At the r2SCAN with HSE06 band edges level, a vacant ruthenium site in high-temperature Ru2Ge3 (site 2a at 0 0 0.25, in the growth that favours it most) (remark: further charges may be stable) shows an E_f(q = +2, EF = E_VBM) of 1.31 eV, an E_f(q = 0, EF = E_VBM) of 2.27 eV and an E_f(q = -2, EF = E_VBM) of 2.93 eV.